{"compound": "wurtzite AlN", "space_group": "P63mc", "system": "Ca on Al's site next to Ge on Al's site, charge +1, spin 1/2, about C1 symmetry, nucleus: N with 3 Al at 1.90 to 1.94 Å and 1 Ca at 2.21 Å, with the most spin", "method": "r2SCAN on HSE06 geometries", "remark": "in a test radical the isotropic part was over 25% off the all-electron value", "isotropic ¹⁴N hyperfine coupling a [MHz]": 43.3, "axial ¹⁴N hyperfine coupling b (A∥ = a + 2b) [MHz]": 34.2}